Computed values

DD-PBE0 on HSE06 geometries predicts that interstitial Mo in α-Al2O3 (charge +1, spin 1/2, about Ci symmetry) has a net spin on all the Al atoms of 0.03 electrons, a net spin on all the Mo atoms of 0.77 electrons and a net spin on all the O atoms of 0.20 electrons.